DFT results

* C14H8Fe2N6O4S4 (space group P-1), external pressure of 8 GPa: LDA+U largest spin moment on one atom 2.991 μB
* Pd6SbTe2 (space group I4mm): HSE06 volume 19.0 Å³/atom